Simulation summary

Formula, Space group, Case, Theory, Remark, Result
"aqueous cleavage of the Si-H bond of Si-H at a corner of a ten-atom cage cut from silicon and capped with H, as on a (111) face (a cluster model of silicon) by OH⁻ with N(CH3)4⁺", -, "reactants plus 3 explicit H2O, preformed etchant complex conc. 1 M, associative mechanism", LC-ωPBE-D3(BJ)/SMD//B3LYP-D4, "this method missed its lab check; in ωB97M-V/SMD it lies below a neighboring minimum, so is no barrier from that side", "ΔG(TS3, H transfer) vs. separated reactants at 25 °C 55.8 kJ mol⁻¹"
Nb_Hf in the a-HfO2/a-SiO2 stack between TiN(001) contacts with 1.7 excess O per nm², -, "site 2.6 Å from the electrode's outer plane (interface 1, amorphous HfO2), 1 N + 6 O neighbours, 8.6×10¹³ /cm²", LAK, one site in one model; only its sign was checked against measurements, electron barrier shift (positive for an increase in effective work function) 0.01 eV
monoclinic-phase HfO2(-111) without adsorbates, -, "one impact of a neutral 25 eV Ar atom, impact at θi = 55°, aimed 1.80 Å off Hf lying 1.2 Å below the top and 1.58 Å off O lying 0.4 Å below the top, slab held at 0 K, at the moment of strongest force on the projectile", RPBE on r²SCAN geometries, "not checked against measurements; one trajectory, not a mean", "relative potential energy (reference: substrate at rest, projectile far from the surface) 10.52 eV"
β-Ga2O3, C2/m, "Br on O's site, on the O site with 3 Ga neighbours at a mean 1.91 Å, net spin 0 μB at charge +3 and 1 μB at charge +2", HISS, "one charge is never the lowest (negative U); one vibration describes it poorly; the host also self-traps holes; from an extrapolated curve; such barriers missed their lab check, and real ones can be far lower", "ΔEb for h⁺ capture (Marcus), initial charge state +2 0.32 eV"
O vacancy with added 2 F near the interface of SiO2 on Si0.75Ge0.25(110) strained to Si, -, 0.3 Å into the a-SiO2 from interface 1, HSE, one site in one model; shallow levels aren't counted, charge state stable throughout the band gap of Si0.75Ge0.25 0.00 e
gaseous HfCpH2, -, name: (cyclopentadienyl)dihydridohafnium, G0W0@ωB97X-D3(BJ)//ωB97X-D3(BJ), not checked against measurements, "ionization energy of occupied level 13, counted from the highest, degenerate levels grouped 27.5 eV"
amorphous gallium zinc oxide with an atomic Ga:Zn ratio of 1:1, -, "H atom (neighbours Ga at 1.54 Å (which has 3 O); nearest O at 2.76 and 2.77 Å) at an O vacancy holding one H (charge +1; as H on metal; the missing O was bonded to 2 Ga and 1 Zn; nearest metals Ga at 1.8 Å, Ga at 2.7 Å, Zn at 3.0 Å, Zn at 3.5 Å and Ga at 3.6 Å)", LAK on r²SCAN geometries, "such values missed their lab check, which had only other elements; a learned potential made the glass", ²H quadrupole coupling C_Q (eQV_zz/h) 0.081 MHz; EFG tensor asymmetry 0.04
cubic rhodium aluminide, Pm-3m, "vacancy-mediated La diffusion, Rh sublattice, paired with V_Rh, rich limits at the elemental references or the onset of spontaneous vacancy formation, other compounds not considered", r²SCAN, this method missed its lab check; may not be converged with the cell's size; an upper bound; diffusion in real samples may be far faster, Q with thermal equilibrium vacancies (Rh-rich limit) 4.49 eV; Q with thermal equilibrium vacancies (Al-rich limit) 2.70 eV
bixbyite In2O3, Ia-3, "C on O's site next to interstitial H, charge 0, spin 1/2, about C1 symmetry, nucleus: In with 5 O at 2.14 to 2.26 Å and 1 C at 2.20 Å, 2.2 Å from the atom with the most spin", PBEsol on HSE06 geometries, this charge is never the stable one, e²Qq/h of ¹¹⁵In -265 MHz; Voronoi spin population of the atom 0.011 electrons
amorphous indium zinc oxide with an atomic In:Zn ratio of 1:3, -, "In atom (with a share of the trapped electrons; neighbours O at 2.19, 2.24, 2.24 and 2.34 Å; nearest metal Zn at 2.78 Å; 2.46 Å from the defect) at interstitial H (charge -1; as a hydroxyl; nearest metals In at 2.5 Å, Zn at 2.5 Å, Zn at 2.6 Å, Zn at 2.6 Å and Zn at 2.7 Å)", r²SCAN, "such values missed their lab check, which had only other elements; a learned potential made the glass; it may ionize in a larger cell; metals trap two of the electrons, and in HSE06 such forms are almost never as stable as charge +1; includes a lasting rearrangement of the glass", QCC C_Q for In-115 -172 MHz; EFG tensor asymmetry 0.77
fluorinated rutile SnO2(110) surface with F coverage of 9.3 nm⁻², -, "reaction Sn* + 4 F* + 2 CH3CN(g) → Sn vacancy + SnF4(CH3CN)2(g) at a top Sn atom (originally bonded to 5 O and 1 F), surface unit cell of 1.29 nm²", ωB97M-V//r²SCAN+rVV10, not checked against measurements; sensitive to the slab's thickness, ΔE_overall per atom removed 4.67 eV
interstitial oxygen in amorphous indium gallium zinc oxide (In:Ga:Zn = 3:2:1), -, "where the defect of charge 0 is a peroxide species, first O coordinated to Ga at 1.88 Å and In at 2.26 Å, second to In at 2.10 and 2.24 Å, EF at the bottom of the conduction band, with respect to 1/2 O2", HSE, "a learned potential made the glass; not checked against measurements, and a related check on crystals missed; one site in one model", "E_form, charge state 0 0.78 eV; E_form, charge state -2 -0.95 eV"
gas-phase reaction Ru(cyclo[CHCHCHCHN])(EtCp) + Si(OH)3(Si(OH)3) → Ru(cyclo[CHCHCHCHN])(Si(OH)3) + Si(OH)3(cyclo[C(CH2CH3)CHCHCHCH]), -, "second reactant: a molecular model of an oxygen vacancy, which is an Si-Si bond; surface modeled: silica", ωB97X-D3(BJ), "the new group bends back onto the metal, which a surface may not allow", ΔS_rxn at 298 K and 1 bar 15.5 J/(mol K); ΔZPVE from reactants to products -3.9 kJ mol⁻¹
aqueous-phase rupture of the Si–O linkage by the OH⁻ ion in titanium silicate modeled as the cluster Si(OH)3-OTi(OH)3, -, "explicit solvation by 3 further H2O, 1 mol dm⁻³ etchant, by an associative mechanism", r²SCAN-D4/SMD//B3LYP-D4, "this method missed its lab check; the change with temperature is unreliable; the metal has fewer neighbors than in many solids, so may react far more easily than its film; the metal may hold too few waters; forms with a further bridge, which can be much lower, were left out", log10 of the reaction rate per bond in 1/s from the Eyring equation at 80 °C with 1 M etchant 3.1
interstitial O near the interface of amorphous Al2O3 on amorphous InGaZn4O7, -, "0.1 Å into the amorphous Al2O3 from interface 1, bonded to 2 O at charge +2, bonded to 2 Al + 3 Zn at charge -2, Fermi level at the VBM of amorphous InGaZn4O7, against O2 molecules", r²SCAN, one site in one model; its depth differs with its charge; not checked against measurements, E_form(q = +1) 1.36 eV
bare (101) surface of anatase TiO2, -, "surface Ti atom (bonded to 5 O, and to Cl of the adsorbate; 0.8 Å below the adsorbate-free surface's top heavy atom; one of 2 alike) beside intact adsorbed SiHCl3, θ = 0.86 nm⁻²", r²SCAN ΔSCF on r²SCAN+rVV10 geometries, "its lab check passed, but had no case like this; its calibration, in a metal, may not carry over; at best metastable, as a reacted form is lower; less sure for a transition metal in a compound", "Ti 2p3/2 BE (vs. E_vac of the adsorbate-free surface, one-point calibration to experiment) 463.29 eV"
amorphous 10:1:1 indium-gallium-zinc oxide, -, "In atom (neighbours O at 2.05, 2.09, 2.11, 2.16 and 2.24 Å; nearest metal In at 3.13 Å; 3.68 Å from the defect) at an O vacancy (charge +2; the missing O was bonded to 3 In and 1 Ga; nearest metals Ga at 2.0 Å, In at 2.3 Å, In at 2.4 Å, In at 2.9 Å and In at 3.5 Å)", r²SCAN ΔSCF, "not checked against measurements; a learned potential made the glass; includes a lasting rearrangement of the glass; without the cell's charged background, about 0.2 eV higher per unit of positive charge", In 3d core-level binding energy shift relative to the In average in the defect-free film -0.02 eV
"a-Si3N4 surface (4.3 NH2 nm⁻², 4.3 NH nm⁻²)", -, "band of the rock of NH2 bonded to Si (mixed with the wag of NH2 bonded to Hf and Si; the higher in wavenumber of 2 such; one mode per cell) at the reacting site after the step N-H* + HfCl4 → N-HfCl3* + HCl, 1.2 nm² supercell", r²SCAN+rVV10, "not checked against measurements; one small patch, and a learned potential made the glass; the product may have lower forms", IIR per cell (E ⊥ surface) 6.6 km/mol
amorphous indium gallium oxide with an atomic In:Ga ratio of 2:1, -, "Ga atom (bonded to 4 O; 3.48 Å from the defect) at interstitial H (charge -1; as H on metal; nearest metals Ga at 1.6 Å, In at 2.5 Å, In at 2.8 Å, In at 3.0 Å and Ga at 3.2 Å)", r²SCAN, "not checked against measurements; a learned potential made the glass; usually not the lowest form at this charge; without the cell's charged background, about 0.2 eV higher per unit of positive charge; with the core hole its sign may differ", initial-state contribution to the Ga 1s binding energy shift from the average over Ga atoms in the defect-free film 0.17 eV; change in the atom's initial-state Ga 1s binding energy on introducing the defect -0.22 eV
bare Al(111), -, "ordered monolayer of the amine C8H19N (R-NH2 → RNH2*, R = octyl)", r²SCAN+rVV10 on rev-vdW-DF2 geometries, "not checked against measurements; a thicker slab binds a little more weakly; a small difference, which magnifies errors", "ΔE per added molecule (3.63 → 4.15 molecules/nm², ΔE < 0 favorable) -0.9 eV; ΔE per added molecule (4.15 → 4.84 molecules/nm², ΔE < 0 favorable) -0.8 eV"
AlSb (F-43m) with C on 6.25% of the Al sites (1.1×10²¹ cm⁻³), -, "periodic array of neutral dopants, at the undoped r2SCAN+rVV10 lattice, no spin-orbit coupling", HSE06 on r²SCAN geometries, not checked against measurements; one dopant per cell can't show mixed charge states, number of free carriers per dopant atom in the host bands 0.00
clean Si(100)-p(2×2) with buckled dimers, -, "C atom (in C5H5; bonded to H and 2 C; C-C 1.42 Å) of the adsorbed product of the step MgCp2 → Mg(C5H5)* + C5H5*, θ = 0.85 nm⁻²", r²SCAN on r²SCAN+rVV10 geometries, "the product may have lower forms; less sure, as electrons probably drifted into a level that the hole pulls down", "Bader charge on C in the core-hole state, including the charge of the hole -1.18 e; number of electrons gained by the adsorbate on core-hole formation from Bader analysis, which overestimates the charge transfer 0.57"
SiH3(NMe2) adsorbed on bare 4H-SiC(11-20), -, "coverage 0.93 per nm², reacted: split into SiC2H8N (on C and Si) and H (on Si), 1 Si-H bond opened", r²SCAN+rVV10, this method missed its lab check; other products may be lower, E_ads for reactive adsorption from the gas phase (negative if exothermic) -4.44 eV
m-phase Hf0.5Zr0.5O2 (P21/c) with a tin content of 6.25% of all cations, -, "in-plane cell vectors of the polar phase's (111) plane scaled by +2% biaxial strain, own orientation of lowest energy, one special quasi-random Hf15Zr15Sn2O64 cell", LDA, not checked against measurements, "⟨ε^S⟩, static relative permittivity 19.4; strain-clamped static relative permittivity normal to the film, long axis at about 55° and twofold axis at about 55° to the normal, which lies in the obtuse angle 19.9; average ion-clamped dielectric constant ε∞ 5.29; lowest principal static dielectric constant at constant strain 16.6; intermediate principal value of the clamped static dielectric tensor 20.3; highest principal static relative permittivity at constant strain 21.3"